Simulation summary

zincblende indium phosphide
functional: GFN1-xTB (tight binding)
empirical Vickers hardness estimate: 3.902 GPa
speed of sound (longitudinal, polycrystalline): 4.748 km/s
transverse sound velocity v<sub>t</sub> of the polycrystalline aggregate: 2.386 km/s
Debye temperature (elastic): 266.6 K
measured: Knoop hardness 430 kgf/mm² (cubic), longitudinal speed of sound 5.13 km/s (zincblende, 300 K), transverse speed of sound 3.08 km/s, Debye temperature 321 K (zincblende, 0 K)

Sn<sub>5</sub>Si<sub>3</sub> [P-43m]
functional: PET-OMAD-S (machine-learned potential)
empirical Vickers hardness estimate: 3.608 GPa
speed of sound (longitudinal, polycrystalline): 4.124 km/s
transverse sound velocity v<sub>t</sub> of the polycrystalline aggregate: 2.210 km/s
Debye temperature (elastic): 239.8 K

Sn<sub>4</sub>C<sub>3</sub>Ge [P-43m]
functional: PBE+D3(BJ)
empirical Vickers hardness estimate: 8.943 GPa
speed of sound (longitudinal, polycrystalline): 5.176 km/s
transverse sound velocity v<sub>t</sub> of the polycrystalline aggregate: 3.070 km/s
Debye temperature (elastic): 377.6 K

zinc-blende GaP [F-43m]
functional: GFN1-xTB (tight binding)
empirical Vickers hardness estimate: 5.913 GPa
speed of sound (longitudinal, polycrystalline): 5.708 km/s
transverse sound velocity v<sub>t</sub> of the polycrystalline aggregate: 3.248 km/s
Debye temperature (elastic): 380.6 K
measured: Knoop hardness 950 kgf/mm² (zinc-blende), longitudinal speed of sound 6.32 km/s (298 K), transverse speed of sound 3.75 km/s, Debye temperature 445 K (zincblende)